Relaxed structures from a DFT study of these cases:
- tetrakis(dimethylamido)hafnium adsorbed on a full inhibitor layer of 1,2-ethanedithiol (bound by ethanedithiol + OH* → C2H5S2* + H2O; 3.3 per nm²) on amorphous HfO2 with 6.7 OH per nm²
- the reaction [C2H4S2]H* + Hf(NMe2)4 → [C2H4S2]Hf(NMe2)3* + HNMe2 (Hf(NMe2)4 = tetrakis(dimethylamido)hafnium) at a full inhibitor layer of 1,2-ethanedithiol (bound by ethanedithiol + OH* → C2H5S2* + H2O; 3.3 per nm²) on amorphous HfO2 with 6.7 OH per nm²
- the reaction Hf(NMe2)4 → HfC8H24N4(H)* (in which the surface's O-H bond parts, with what it took from the surface in brackets; Hf(NMe2)4 = tetrakis(dimethylamido)hafnium) at a full inhibitor layer of 1,2-ethanedithiol (bound by ethanedithiol + OH* → C2H5S2* + H2O; 3.3 per nm²) on amorphous HfO2 with 6.7 OH per nm²
- the reaction O-H* + Hf(NMe2)4 → O-Hf(NMe2)3* + HNMe2 (Hf(NMe2)4 = tetrakis(dimethylamido)hafnium) at a full inhibitor layer of 1,2-ethanedithiol (bound by ethanedithiol + OH* → C2H5S2* + H2O; 3.3 per nm²) on amorphous HfO2 with 6.7 OH per nm²
- the reaction O-H* + Hf(NMe2)4 → O-Hf(NMe2)3* + HNMe2 (Hf(NMe2)4 = tetrakis(dimethylamido)hafnium) at a full inhibitor layer of 1,2-ethanedithiol (bound by ethanedithiol + OH* → C2H5S2* + H2O; 3.3 per nm²), less one molecule per cell, on amorphous HfO2 with 6.7 OH per nm²
- the reaction Hf(NMe2)4 → HfC8H24N4(H)* (in which the surface's O-H bond parts, with what it took from the surface in brackets; Hf(NMe2)4 = tetrakis(dimethylamido)hafnium) at a full inhibitor layer of 1,2-ethanedithiol (bound by ethanedithiol + OH* → C2H5S2* + H2O; 3.3 per nm²), less one molecule per cell, on amorphous HfO2 with 6.7 OH per nm²
- the reaction [C2H4S2]H* + Hf(NMe2)4 → [C2H4S2]Hf(NMe2)3* + HNMe2 (Hf(NMe2)4 = tetrakis(dimethylamido)hafnium) at a full inhibitor layer of 1,2-ethanedithiol (bound by ethanedithiol + OH* → C2H5S2* + H2O; 3.3 per nm²), less one molecule per cell, on amorphous HfO2 with 6.7 OH per nm²

They can include metastable forms and reference structures, such as a clean host or a free molecule. Learned potentials proposed many of the starting structures, and made any amorphous part.

A slab (C14H50Hf29N4O60S6), relaxed in r2SCAN+rVV10 with the first 49 atoms held:
163
Lattice="11.0452 0 0 -0.3012 10.8186 0 0 0 32.5" pbc="T T F"
H 3.936 6.808 6
O 4.147 7.473 6.655
H 0.503 1.544 7.021
H 2.618 3.776 7.005
O 1.034 0.885 7.479
O 1.971 3.436 7.627
H 6.892 8.544 7.691
O 1.544 9.102 7.869
O 9.528 8.735 8.066
Hf 3.057 7.979 8.209
H 4.377 10.627 8.22
O 2.018 6.307 8.3
O 4.565 9.685 8.312
O 6.901 8.257 8.61
Hf -0.088 9.996 8.559
O 10.165 4.413 8.75
Hf 2.333 1.742 8.914
O 4.261 1.958 8.916
Hf 1.026 4.792 8.981
H 6.879 6.044 8.958
O 9.872 0.572 9.287
O 6.962 5.309 9.578
O 7.571 2.533 9.751
Hf 8.725 8.243 9.782
O 1.72 0.124 9.932
Hf 5.617 9.168 10.042
O 1.548 3.061 10.13
Hf 8.717 4.309 10.109
O 3.958 7.954 10.117
Hf 5.618 2.347 10.356
O 9.403 6.454 10.389
O 10.53 9.066 10.431
O 5.564 0.263 10.567
Hf 8.797 1.012 10.78
O 7.66 9.826 10.836
O 0.983 5.385 10.872
O 5.046 4.194 10.951
O 6.887 7.56 10.973
O 9.74 2.813 11.216
Hf 6.206 5.764 11.69
O 1.466 8.172 11.661
Hf 0.733 10.249 11.7
Hf -0.152 6.857 11.828
Hf 0.517 3.438 11.92
O 7.726 4.499 11.956
O 4.279 2.079 12.061
O 6.846 1.814 12.203
Hf 3.387 7.977 12.179
O 5.192 9.052 12.168
O 10.013 0.174 12.23
O 4.195 6.13 12.347
O 1.031 1.494 12.352
O 10.281 5.03 12.602
O 2.822 10.178 12.583
Hf 5.174 0.301 12.698
Hf 3.987 3.96 12.783
O 9.406 8.103 12.801
Hf 7.377 8.722 12.777
O 2.049 4.062 13.102
O 6.794 6.874 13.452
Hf 7.515 3.105 13.589
O 6.695 10.459 13.588
O 5.803 4.409 13.657
O 0.463 9.889 13.715
O 0.407 6.832 13.908
Hf 10.819 1.051 13.978
O 8.884 1.757 14.169
O -0.023 3.144 14.195
O 3.038 8.085 14.253
O 3.849 2.756 14.545
H 5.712 4.939 14.491
Hf 10.301 5.14 14.592
O 4.447 0.074 14.651
Hf 10.174 8.558 14.739
Hf 2.255 10.021 14.733
O 8.304 4.728 14.78
O 6.457 1.899 14.948
O 7.935 8.696 14.902
O 1.602 1.215 15.047
Hf 1.904 3.315 15.047
O 3.308 5.141 15.027
Hf 7.972 0.266 15.257
Hf 7.522 6.649 15.321
O 9.638 10.496 15.317
Hf 2 6.788 15.444
O 9.56 6.794 15.651
O 0.857 4.98 15.834
O 0.965 8.572 15.832
Hf 4.703 1.661 15.925
O 5.894 5.763 16.033
Hf 4.265 5.039 16.814
O 2.993 3.154 16.913
H 6.463 3.225 17.13
S 8.731 2.008 17.214
O 5.488 3.203 17.165
O 3.018 6.584 17.152
S 6.109 10.471 17.242
S 2.886 10.642 17.276
H 1.186 1.209 17.385
O 7.383 7.604 17.376
H 6.905 8.471 17.398
H 0.551 10.317 17.596
H 2.706 2.884 17.806
C 1.534 0.305 17.882
H 7.001 7.019 18.054
H -0.178 7.252 18.154
H 0.126 4.874 18.444
H 9.152 0.017 18.517
H 1.992 6.366 18.517
C 8.505 0.894 18.631
C 7.06 0.455 18.761
H 7.964 3.965 18.77
H 6.422 1.319 18.963
H 0.917 8.391 18.959
C 0.378 7.45 19.077
H 4.103 8.189 19.074
N 1.348 6.368 19.337
C 1.544 0.468 19.386
H 3.752 1.284 19.357
C 0.665 5.06 19.379
S 4.324 5.277 19.428
H 1.404 4.268 19.516
S 7.846 5.126 19.474
H 8.803 1.41 19.552
H 5.493 3.213 19.591
H 6.633 10.554 19.575
H 0.552 0.75 19.748
H 4.343 9.77 19.801
S 2.652 1.8 19.947
H 10.727 7.525 19.911
H 1.541 10.364 19.885
H 5.603 8.52 19.955
C 4.514 8.696 19.952
H -0.056 5.048 20.198
C 5.347 4.044 20.283
C 6.688 4.571 20.765
H 4.779 3.695 21.149
Hf 2.692 6.63 21.164
N 3.899 8.236 21.182
H 7.185 3.805 21.367
H 6.545 5.45 21.397
H -0.12 9.154 21.672
H 1.609 9.521 21.838
H 1.721 3.804 21.972
N 1.132 7.511 22.187
C 0.796 8.915 22.24
H 4.084 10.084 22.181
C 4.301 9.015 22.33
H 10.172 6.835 22.368
H 5.38 8.925 22.526
N 3.149 5.228 22.565
H 3.127 3.119 22.778
C 2.447 3.984 22.77
H 0.365 5.662 22.843
C 0.113 6.726 22.851
H 3.764 8.69 23.225
H 0.615 9.24 23.277
H 4.618 6.435 23.462
C 4.09 5.492 23.63
H 1.902 3.978 23.728
H 4.852 4.7 23.699
H -0.011 7.027 23.903
H 3.595 5.553 24.612

A slab (C14H50Hf29N4O60S6), relaxed in r2SCAN+rVV10 with the first 49 atoms held:
163
Lattice="11.0452 0 0 -0.3012 10.8186 0 0 0 32.5" pbc="T T F"
H 3.936 6.808 6
O 4.147 7.473 6.655
H 0.503 1.544 7.021
H 2.618 3.776 7.005
O 1.034 0.885 7.479
O 1.971 3.436 7.627
H 6.892 8.544 7.691
O 1.544 9.102 7.869
O 9.528 8.735 8.066
Hf 3.057 7.979 8.209
H 4.377 10.627 8.22
O 2.018 6.307 8.3
O 4.565 9.685 8.312
O 6.901 8.257 8.61
Hf -0.088 9.996 8.559
O 10.165 4.413 8.75
Hf 2.333 1.742 8.914
O 4.261 1.958 8.916
Hf 1.026 4.792 8.981
H 6.879 6.044 8.958
O 9.872 0.572 9.287
O 6.962 5.309 9.578
O 7.571 2.533 9.751
Hf 8.725 8.243 9.782
O 1.72 0.124 9.932
Hf 5.617 9.168 10.042
O 1.548 3.061 10.13
Hf 8.717 4.309 10.109
O 3.958 7.954 10.117
Hf 5.618 2.347 10.356
O 9.403 6.454 10.389
O 10.53 9.066 10.431
O 5.564 0.263 10.567
Hf 8.797 1.012 10.78
O 7.66 9.826 10.836
O 0.983 5.385 10.872
O 5.046 4.194 10.951
O 6.887 7.56 10.973
O 9.74 2.813 11.216
Hf 6.206 5.764 11.69
O 1.466 8.172 11.661
Hf 0.733 10.249 11.7
Hf -0.152 6.857 11.828
Hf 0.517 3.438 11.92
O 7.726 4.499 11.956
O 4.279 2.079 12.061
O 6.846 1.814 12.203
Hf 3.387 7.977 12.179
O 5.192 9.052 12.168
O 10.014 0.173 12.228
O 4.194 6.129 12.346
O 1.033 1.495 12.351
O 10.281 5.029 12.605
O 2.822 10.176 12.585
Hf 5.174 0.303 12.701
Hf 3.986 3.96 12.781
O 9.406 8.1 12.8
Hf 7.378 8.723 12.776
O 2.049 4.068 13.103
O 6.79 6.876 13.449
Hf 7.512 3.107 13.589
O 6.695 10.462 13.584
O 5.801 4.413 13.658
O 0.464 9.889 13.716
O 0.406 6.831 13.912
Hf 10.822 1.052 13.977
O 8.885 1.76 14.157
O -0.02 3.143 14.195
O 3.035 8.082 14.254
O 3.847 2.755 14.539
H 5.702 4.939 14.491
Hf 10.299 5.137 14.597
O 4.444 0.075 14.654
Hf 10.174 8.558 14.739
Hf 2.255 10.018 14.733
O 8.3 4.727 14.783
O 6.451 1.903 14.937
O 7.939 8.699 14.893
O 1.604 1.216 15.043
Hf 1.907 3.317 15.047
O 3.316 5.144 15.04
Hf 7.974 0.272 15.246
Hf 7.521 6.65 15.32
O 9.639 10.5 15.318
Hf 1.998 6.785 15.453
O 9.558 6.793 15.65
O 0.858 4.979 15.834
O 0.966 8.573 15.833
Hf 4.701 1.666 15.926
O 5.897 5.778 16.055
Hf 4.265 5.044 16.829
O 2.998 3.155 16.909
H 6.472 3.221 17.121
S 8.719 2.042 17.193
O 5.495 3.206 17.16
O 3.014 6.581 17.167
S 6.104 10.496 17.227
H 1.156 1.201 17.346
S 2.87 10.654 17.287
O 7.406 7.641 17.352
H 6.908 8.497 17.363
H 0.531 10.311 17.574
H 2.69 2.894 17.8
C 1.503 0.307 17.862
H 7.056 7.057 18.049
H -0.055 7.409 18.304
H 9.173 0.043 18.469
C 8.518 0.912 18.602
H 2.11 6.451 18.617
C 7.08 0.45 18.749
H 0.197 5.081 18.702
H 8.024 4.121 18.759
H 1.228 8.527 18.785
H 6.433 1.297 18.987
C 0.618 7.69 19.122
H 3.757 8.311 19.178
H 5.489 8.509 19.341
C 1.476 0.499 19.363
H 3.673 1.362 19.4
H 8.821 1.418 19.527
H 5.661 3.247 19.548
S 4.304 5.187 19.473
S 7.878 5.271 19.472
N 1.512 6.564 19.463
H 6.684 10.527 19.547
C 0.736 5.318 19.625
H 0.47 0.771 19.692
C 4.534 8.729 19.841
H 4.386 9.818 19.835
S 2.533 1.874 19.91
H 1.41 4.49 19.852
H 1.479 10.418 19.897
H 0.033 7.982 19.993
C 5.456 4.034 20.275
H 0.005 5.436 20.426
C 6.751 4.658 20.763
H 4.945 3.59 21.132
Hf 2.979 6.852 21.216
N 4.481 8.167 21.17
H 7.295 3.932 21.371
H 6.544 5.53 21.388
H 6.507 8.49 21.638
H 2.78 3.749 21.766
C 5.5 8.676 22.045
H 2.627 9.932 22.032
H 0.859 10.057 22.114
N 1.644 8.086 22.177
H 5.407 9.765 22.187
H 10.569 7.936 22.308
C 1.734 9.495 22.482
H 0.414 6.43 22.6
C 0.443 7.515 22.749
C 2.92 4.128 22.777
N 3.164 5.551 22.766
H 5.441 8.2 23.026
H 3.754 3.571 23.231
H 2.017 3.875 23.357
H 1.778 9.67 23.57
H 0.388 7.696 23.834
C 3.332 6.064 24.112
H 3.458 7.149 24.104
H 4.211 5.622 24.604
H 2.457 5.837 24.741

A slab (C14H50Hf29N4O60S6), relaxed in r2SCAN+rVV10 with the first 49 atoms held:
163
Lattice="11.0452 0 0 -0.3012 10.8186 0 0 0 32.5" pbc="T T F"
H 3.936 6.808 6
O 4.147 7.473 6.655
H 0.503 1.544 7.021
H 2.618 3.776 7.005
O 1.034 0.885 7.479
O 1.971 3.436 7.627
H 6.892 8.544 7.691
O 1.544 9.102 7.869
O 9.528 8.735 8.066
Hf 3.057 7.979 8.209
H 4.377 10.627 8.22
O 2.018 6.307 8.3
O 4.565 9.685 8.312
O 6.901 8.257 8.61
Hf -0.088 9.996 8.559
O 10.165 4.413 8.75
Hf 2.333 1.742 8.914
O 4.261 1.958 8.916
Hf 1.026 4.792 8.981
H 6.879 6.044 8.958
O 9.872 0.572 9.287
O 6.962 5.309 9.578
O 7.571 2.533 9.751
Hf 8.725 8.243 9.782
O 1.72 0.124 9.932
Hf 5.617 9.168 10.042
O 1.548 3.061 10.13
Hf 8.717 4.309 10.109
O 3.958 7.954 10.117
Hf 5.618 2.347 10.356
O 9.403 6.454 10.389
O 10.53 9.066 10.431
O 5.564 0.263 10.567
Hf 8.797 1.012 10.78
O 7.66 9.826 10.836
O 0.983 5.385 10.872
O 5.046 4.194 10.951
O 6.887 7.56 10.973
O 9.74 2.813 11.216
Hf 6.206 5.764 11.69
O 1.466 8.172 11.661
Hf 0.733 10.249 11.7
Hf -0.152 6.857 11.828
Hf 0.517 3.438 11.92
O 7.726 4.499 11.956
O 4.279 2.079 12.061
O 6.846 1.814 12.203
Hf 3.387 7.977 12.179
O 5.192 9.052 12.168
O 10.015 0.175 12.228
O 4.195 6.129 12.349
O 1.033 1.495 12.354
O 10.28 5.03 12.602
O 2.822 10.176 12.581
Hf 5.177 0.302 12.697
Hf 3.986 3.96 12.783
O 9.406 8.103 12.8
Hf 7.377 8.722 12.777
O 2.048 4.063 13.103
O 6.792 6.874 13.452
Hf 7.516 3.106 13.588
O 6.696 10.46 13.588
O 5.801 4.409 13.658
O 0.463 9.89 13.715
O 0.406 6.831 13.909
Hf 10.819 1.051 13.98
O 8.884 1.758 14.164
O -0.023 3.145 14.194
O 3.038 8.085 14.253
O 3.847 2.756 14.545
H 5.707 4.937 14.492
O 4.449 0.078 14.647
Hf 10.299 5.139 14.592
Hf 10.173 8.56 14.739
Hf 2.256 10.022 14.731
O 8.302 4.728 14.781
O 6.459 1.902 14.948
O 7.936 8.696 14.9
Hf 1.902 3.314 15.049
O 3.309 5.141 15.031
O 1.597 1.216 15.056
Hf 7.973 0.269 15.256
Hf 7.52 6.65 15.323
O 9.636 10.497 15.317
Hf 1.998 6.789 15.445
O 9.558 6.793 15.65
O 0.854 4.98 15.836
O 0.963 8.574 15.831
Hf 4.705 1.663 15.924
O 5.893 5.769 16.044
Hf 4.259 5.043 16.818
O 2.991 3.153 16.915
H 6.46 3.225 17.141
S 8.728 2.022 17.21
O 5.484 3.203 17.172
O 3.006 6.579 17.157
S 6.125 10.47 17.245
S 2.914 10.623 17.255
H 1.195 1.156 17.446
O 7.392 7.608 17.375
H 6.914 8.477 17.396
H 0.602 10.254 17.657
H 2.715 2.874 17.809
C 1.579 0.254 17.921
H 10.738 6.977 17.994
H 7.009 7.025 18.054
H 0.044 4.63 18.431
H 9.181 0.023 18.488
H 1.884 6.199 18.466
C 8.529 0.893 18.621
C 7.089 0.44 18.766
H 7.932 4.004 18.806
H 0.716 8.192 18.783
C 0.212 7.235 18.924
H 6.446 1.296 18.989
H 4.156 8.158 19.102
H 3.842 1.279 19.336
N 1.214 6.203 19.259
C 1.659 0.403 19.425
C 0.581 4.875 19.353
S 4.274 5.285 19.441
H 8.836 1.401 19.542
H 1.35 4.117 19.518
S 7.802 5.17 19.496
H 5.474 3.239 19.62
H 6.678 10.526 19.571
H 10.527 7.309 19.728
H 0.678 0.637 19.847
H 4.238 9.768 19.797
S 2.742 1.772 19.943
H 1.73 10.307 19.891
C 4.389 8.704 20.018
H -0.134 4.873 20.18
H 5.458 8.551 20.243
C 5.313 4.071 20.306
C 6.645 4.618 20.788
Hf 2.5 6.557 21.113
N 3.545 8.282 21.125
H 4.751 3.717 21.172
H 0.798 9.114 21.223
H 7.148 3.863 21.398
H 6.492 5.502 21.412
H 10.254 8.485 21.685
H 1.826 3.691 21.982
C 0.268 8.546 21.987
H 3.37 10.21 21.975
N 0.865 7.241 22.172
C 3.648 9.182 22.255
N 3.1 5.26 22.558
H 4.676 9.222 22.647
H 3.315 3.155 22.758
C 2.547 3.943 22.766
H 10.134 6.353 22.912
H 0.298 9.131 22.92
H 2.99 8.86 23.065
C 0.141 6.52 23.198
H 0.594 5.549 23.391
H 4.399 6.644 23.453
C 4.002 5.64 23.622
H 2.024 3.871 23.733
H 4.86 4.952 23.692
H 0.126 7.08 24.146
H 3.502 5.634 24.603

A slab (C14H50Hf29N4O60S6), relaxed in r2SCAN+rVV10 with the first 49 atoms held:
163
Lattice="11.0452 0 0 -0.3012 10.8186 0 0 0 32.5" pbc="T T F"
H 3.936 6.808 6
O 4.147 7.473 6.655
H 0.503 1.544 7.021
H 2.618 3.776 7.005
O 1.034 0.885 7.479
O 1.971 3.436 7.627
H 6.892 8.544 7.691
O 1.544 9.102 7.869
O 9.528 8.735 8.066
Hf 3.057 7.979 8.209
H 4.377 10.627 8.22
O 2.018 6.307 8.3
O 4.565 9.685 8.312
O 6.901 8.257 8.61
Hf -0.088 9.996 8.559
O 10.165 4.413 8.75
Hf 2.333 1.742 8.914
O 4.261 1.958 8.916
Hf 1.026 4.792 8.981
H 6.879 6.044 8.958
O 9.872 0.572 9.287
O 6.962 5.309 9.578
O 7.571 2.533 9.751
Hf 8.725 8.243 9.782
O 1.72 0.124 9.932
Hf 5.617 9.168 10.042
O 1.548 3.061 10.13
Hf 8.717 4.309 10.109
O 3.958 7.954 10.117
Hf 5.618 2.347 10.356
O 9.403 6.454 10.389
O 10.53 9.066 10.431
O 5.564 0.263 10.567
Hf 8.797 1.012 10.78
O 7.66 9.826 10.836
O 0.983 5.385 10.872
O 5.046 4.194 10.951
O 6.887 7.56 10.973
O 9.74 2.813 11.216
Hf 6.206 5.764 11.69
O 1.466 8.172 11.661
Hf 0.733 10.249 11.7
Hf -0.152 6.857 11.828
Hf 0.517 3.438 11.92
O 7.726 4.499 11.956
O 4.279 2.079 12.061
O 6.846 1.814 12.203
Hf 3.387 7.977 12.179
O 5.192 9.052 12.168
O 10.026 0.176 12.219
O 4.192 6.128 12.347
O 1.044 1.499 12.351
O 10.272 5.035 12.597
O 2.826 10.164 12.578
Hf 5.191 0.304 12.694
Hf 3.98 3.952 12.763
O 9.405 8.104 12.795
Hf 7.373 8.72 12.78
O 2.05 4.087 13.116
O 6.778 6.876 13.458
Hf 7.505 3.113 13.588
O 6.702 10.463 13.579
O 5.784 4.425 13.655
O 0.463 9.891 13.715
O 0.409 6.824 13.928
Hf 10.823 1.056 13.974
O 8.887 1.773 14.126
O -0.021 3.147 14.171
O 3.015 8.069 14.278
O 3.844 2.8 14.545
H 5.662 4.949 14.483
O 4.447 0.1 14.625
Hf 10.272 5.132 14.583
Hf 10.157 8.569 14.733
Hf 2.262 10.012 14.724
O 8.274 4.735 14.784
O 6.447 1.908 14.918
O 7.924 8.698 14.901
O 1.596 1.228 15.053
Hf 1.899 3.308 15.05
O 3.275 5.206 15.143
Hf 7.98 0.297 15.243
Hf 7.489 6.658 15.338
O 9.632 10.506 15.302
Hf 1.944 6.791 15.497
O 9.534 6.799 15.619
O 0.825 4.957 15.825
O 0.937 8.584 15.841
Hf 4.702 1.67 15.916
O 5.855 5.812 16.103
O 3.007 3.106 16.919
Hf 4.255 5.016 16.892
S 8.753 2.128 17.088
O 5.503 3.243 17.122
H 6.48 3.284 17.076
S 2.982 10.58 17.193
S 6.221 10.56 17.266
O 2.757 6.536 17.386
O 7.363 7.626 17.376
H 7.011 8.552 17.407
H 1.354 1.191 17.485
H 10.412 6.152 17.61
H 0.676 10.302 17.656
H 2.845 2.789 17.83
H 10.706 8.192 17.752
C 1.696 0.256 17.93
H 9.829 4.505 17.918
H 1.171 4.734 17.894
H 6.924 7.119 18.081
C 10.373 5.358 18.346
H 9.251 0.272 18.543
H 4.642 8.024 18.462
C 8.568 1.125 18.588
C 7.143 0.636 18.748
N 0.684 4.969 18.757
C 10.362 8.432 18.758
H 10.192 9.52 18.786
H 6.469 1.48 18.909
H 9.381 7.962 18.913
H 0.329 2.887 18.961
H 9.848 5.727 19.224
H 7.769 4.314 19.318
C 1.824 0.353 19.435
S 4.099 5.107 19.386
H 4.9 9.492 19.388
H 8.842 1.72 19.468
C 4.686 8.419 19.479
H 4.145 0.797 19.564
C 0.602 3.752 19.578
Hf 1.986 6.877 19.563
H 6.746 10.764 19.591
H 5.484 3.228 19.843
N 0.277 8.04 19.767
H 0.893 0.719 19.875
H 1.753 10.198 19.867
S 3.095 1.546 19.952
S 7.489 5.462 19.97
H 5.546 7.953 20
H 1.55 3.581 20.082
N 3.448 8.201 20.178
H 10.872 3.884 20.33
C 5.108 4.053 20.453
C -0.185 8.57 21.038
H 10.768 9.667 21.005
C 6.254 4.79 21.113
H 4.457 3.639 21.226
H 9.861 8.18 21.29
H 3.606 9.968 21.338
H 10.691 5.901 21.409
N 1.738 6.142 21.479
C 3.484 8.88 21.454
H 5.893 5.656 21.67
H 6.763 4.128 21.818
H 0.492 8.31 21.848
H 3.766 6.216 21.997
H 2.571 8.702 22.022
C 0.489 5.725 22.078
H 4.332 8.536 22.072
H 0.499 4.655 22.345
C 2.817 5.865 22.4
H 2.909 4.786 22.617
H 0.29 6.274 23.013
H 2.655 6.366 23.368

A slab (C12H43Hf29N3O60S6), relaxed in r2SCAN+rVV10 with the first 49 atoms held:
153
Lattice="11.0452 0 0 -0.3012 10.8186 0 0 0 32.5" pbc="T T F"
H 3.936 6.808 6
O 4.147 7.473 6.655
H 0.503 1.544 7.021
H 2.618 3.776 7.005
O 1.034 0.885 7.479
O 1.971 3.436 7.627
H 6.892 8.544 7.691
O 1.544 9.102 7.869
O 9.528 8.735 8.066
Hf 3.057 7.979 8.209
H 4.377 10.627 8.22
O 2.018 6.307 8.3
O 4.565 9.685 8.312
O 6.901 8.257 8.61
Hf -0.088 9.996 8.559
O 10.165 4.413 8.75
Hf 2.333 1.742 8.914
O 4.261 1.958 8.916
Hf 1.026 4.792 8.981
H 6.879 6.044 8.958
O 9.872 0.572 9.287
O 6.962 5.309 9.578
O 7.571 2.533 9.751
Hf 8.725 8.243 9.782
O 1.72 0.124 9.932
Hf 5.617 9.168 10.042
O 1.548 3.061 10.13
Hf 8.717 4.309 10.109
O 3.958 7.954 10.117
Hf 5.618 2.347 10.356
O 9.403 6.454 10.389
O 10.53 9.066 10.431
O 5.564 0.263 10.567
Hf 8.797 1.012 10.78
O 7.66 9.826 10.836
O 0.983 5.385 10.872
O 5.046 4.194 10.951
O 6.887 7.56 10.973
O 9.74 2.813 11.216
Hf 6.206 5.764 11.69
O 1.466 8.172 11.661
Hf 0.733 10.249 11.7
Hf -0.152 6.857 11.828
Hf 0.517 3.438 11.92
O 7.726 4.499 11.956
O 4.279 2.079 12.061
O 6.846 1.814 12.203
Hf 3.387 7.977 12.179
O 5.192 9.052 12.168
O 10.023 0.178 12.221
O 4.187 6.129 12.345
O 1.039 1.5 12.356
O 10.278 5.035 12.6
O 2.826 10.174 12.582
Hf 5.175 0.297 12.693
Hf 3.983 3.955 12.769
O 9.411 8.11 12.794
Hf 7.375 8.725 12.774
O 2.047 4.077 13.128
O 6.795 6.879 13.443
Hf 7.505 3.108 13.588
O 5.789 4.411 13.634
O 6.685 10.462 13.582
O 0.464 9.902 13.713
O 0.418 6.83 13.917
Hf 10.822 1.059 13.981
O 8.88 1.754 14.138
O -0.026 3.145 14.191
O 3.02 8.083 14.265
H 5.705 4.935 14.491
O 4.441 0.106 14.645
O 3.851 2.817 14.579
Hf 10.273 5.125 14.588
Hf 10.158 8.571 14.733
Hf 2.248 10.031 14.739
O 8.284 4.711 14.787
O 7.928 8.702 14.897
O 6.456 1.913 14.959
O 1.599 1.233 15.076
Hf 1.891 3.331 15.077
O 3.263 5.23 15.116
Hf 7.979 0.264 15.248
Hf 7.498 6.644 15.321
O 9.637 10.496 15.3
Hf 1.928 6.807 15.44
O 9.532 6.792 15.595
O 0.816 4.983 15.837
O 0.959 8.608 15.82
Hf 4.712 1.67 15.926
O 5.839 5.697 15.908
Hf 4.277 5.028 16.846
O 2.99 3.199 16.948
S 8.805 1.976 17.143
O 5.472 3.235 17.189
H 6.444 3.296 17.153
O 2.851 6.589 17.307
O 7.256 7.543 17.328
S 6.178 10.49 17.259
S 2.966 10.583 17.253
H 6.918 8.474 17.356
H 1.248 1.086 17.537
H -0.029 6.734 17.594
H 10.221 8.303 17.762
H 2.777 2.883 17.857
H 6.735 7.016 17.981
H 0.743 10.196 17.968
C 1.706 0.244 18.059
C 10.625 7.444 18.325
H 8.985 10.784 18.392
C 8.658 0.848 18.558
H 8.092 3.606 18.72
H 0.557 4.77 18.715
C 7.215 0.427 18.765
H 9.775 6.958 18.819
H 6.603 1.296 19.024
S 5.098 5.998 19.104
H 4.177 1.284 19.307
S 8.231 4.807 19.346
Hf 2.455 7.006 19.312
N 0.588 7.864 19.269
H 4.744 9.09 19.326
C 1.947 0.539 19.529
H 9.021 1.351 19.462
H 5.426 3.655 19.52
H 6.821 10.504 19.563
S 3.106 1.913 19.833
H 0.886 3.461 19.846
C 0.767 4.554 19.768
H 10.467 9.517 19.882
H 1.016 0.848 20.012
H 2.027 10.472 20.039
C 5.549 4.552 20.127
N 1.949 5.253 20.227
H -0.13 4.822 20.343
C -0.047 8.648 20.306
C 4.504 9.073 20.392
C 6.972 4.641 20.64
N 3.321 8.286 20.645
H 4.365 10.119 20.711
H 10.241 8.056 20.846
H 5.381 8.677 20.932
H 4.844 4.501 20.959
H 0.674 9.021 21.031
H 7.196 3.766 21.255
H 7.098 5.528 21.266
C 2.238 4.946 21.611
H 2.451 3.877 21.752
H 3.106 5.509 21.963
C 2.941 8.331 22.04
H 2.062 7.71 22.233
H 1.39 5.194 22.272
H 2.7 9.356 22.363
H 3.752 7.969 22.692
